Simulation summary

According to r2SCAN + transition-state theory, H_i in a-InGaZnO₄ (quench rate 270 K/ps) (averaged over sites) (remark: a learned potential made the glass; not checked against measurements) has a log10(k/s⁻¹) for the lowest-barrier proton transfer between O atoms at 100 °C, q = +1 of 5.0, a log10(k/s⁻¹) for the lowest-barrier proton transfer between O atoms at 250 °C, q = +1 of 7.3 and a log10(k/s⁻¹) for the lowest-barrier proton transfer between O atoms at 400 °C, q = +1 of 8.6.